{"formula": "K2N3Cl", "sg": "P4/mbm, no. 127", "xc": "r2SCAN shifted to the HSE06 gap", "refractive index at 589 nm (across c)": 1.80, "refractive index at 589 nm (along c)": 1.53}
{"formula": "In3CdNa3Cl8", "sg": "R-3m, no. 166", "xc": "r2SCAN+rVV10 shifted to the HSE06 gap", "refractive index at 589 nm (across c)": 1.99, "refractive index at 589 nm (along c)": 2.00}
{"formula": "PbRbBr3", "sg": "Pnma, no. 62", "xc": "r2SCAN+rVV10 shifted to the HSE06 gap", "refractive index at 589 nm (along a)": 2.05, "refractive index at 589 nm (along b)": 2.13, "refractive index at 589 nm (along c)": 2.09}
{"formula": "EuBiO2I", "sg": "P21/m", "xc": "r2SCAN shifted to the HSE06 gap", "refractive index at 589 nm (at 16° from c)": 2.26, "refractive index at 589 nm (at 30° from a)": 2.24, "refractive index at 589 nm (along b)": 2.36}
{"formula": "InYSe2", "sg": "R3m, no. 160", "xc": "r2SCAN+rVV10 shifted to the HSE06 gap", "refractive index at 589 nm (across c)": 3.35, "refractive index at 589 nm (along c)": 3.73}
{"formula": "CsMnP2O8", "sg": "C2/m, no. 12", "xc": "r2SCAN+U shifted to the HSE06 gap", "refractive index at 589 nm (at 17° from c)": 1.62, "refractive index at 589 nm (at 23° from a)": 1.98, "refractive index at 589 nm (along b)": 2.00}
{"formula": "FeNd4OS6", "sg": "P6_3mc, no. 186", "xc": "r2SCAN shifted to the HSE06 gap", "refractive index at 589 nm (across c)": 2.50, "refractive index at 589 nm (along c)": 2.70}
{"formula": "PaOBr3", "sg": "C2/m", "xc": "r2SCAN+rVV10 shifted to the HSE06 gap", "refractive index at 589 nm (at 18° from c)": 2.05, "refractive index at 589 nm (along b)": 2.11, "refractive index at 589 nm (at 10° from a)": 2.34}
{"formula": "Eu2ThH8", "sg": "Immm", "xc": "r2SCAN shifted to the HSE06 gap", "refractive index at 589 nm (along a)": 1.70, "refractive index at 589 nm (along b)": 2.10, "refractive index at 589 nm (along c)": 2.18}
{"formula": "MoLiF4", "sg": "P2_1/c, no. 14", "xc": "r2SCAN+U shifted to the HSE06 gap", "refractive index at 589 nm (at 27° from c)": 1.60, "refractive index at 589 nm (along b)": 1.61, "refractive index at 589 nm (at 50° from a)": 1.64}
{"formula": "NaLaSe2O8", "sg": "P-1, no. 2", "xc": "r2SCAN shifted to the HSE06 gap", "refractive index at 589 nm (at 26° from c)": 1.73, "refractive index at 589 nm (at 8° from b)": 1.73, "refractive index at 589 nm (at 16° from a)": 1.78}
{"formula": "C10H12N2O3S", "sg": "P-1, no. 2", "xc": "r2SCAN+rVV10 shifted to the HSE06 gap", "refractive index at 589 nm (at 33° from c)": 1.66, "refractive index at 589 nm (at 42° from b)": 1.90, "refractive index at 589 nm (at 51° from a)": 2.26}
{"formula": "La2SiO4Se", "sg": "Pbcm", "xc": "r2SCAN shifted to the HSE06 gap", "refractive index at 589 nm (along a)": 2.24, "refractive index at 589 nm (along b)": 2.19, "refractive index at 589 nm (along c)": 2.21}
{"formula": "GdKP2O7", "sg": "C2, no. 5", "xc": "r2SCAN shifted to the HSE06 gap", "refractive index at 589 nm (at 27° from c)": 1.59, "refractive index at 589 nm (at 36° from a)": 1.60, "refractive index at 589 nm (along b)": 1.61}
{"formula": "MnMgCsCl6", "sg": "C2, no. 5", "xc": "r2SCAN+U+rVV10 shifted to the HSE06 gap", "refractive index at 589 nm (at 28° from a)": 1.51, "refractive index at 589 nm (at 30° from c)": 1.82, "refractive index at 589 nm (along b)": 1.86}
{"formula": "Sr2UO4", "sg": "Pbam", "xc": "r2SCAN+U shifted to the HSE06 gap", "refractive index at 589 nm (along a)": 2.03, "refractive index at 589 nm (along b)": 1.98, "refractive index at 589 nm (along c)": 2.18}